Simulation summary

[r²SCAN] MnTi3S6 (manganese titanium sulfide) (space group R-3): elastic stiffness C15 = -3.9 GPa
[r²SCAN+rVV10] Ca2ZnSbAs (space group P21/m): elastic stiffness C11 = 56.2 GPa, elastic stiffness C12 = 25.6 GPa, elastic stiffness C13 = 19.6 GPa, elastic stiffness C22 = 112 GPa, elastic stiffness C23 = 23.7 GPa, elastic stiffness C33 = 54.8 GPa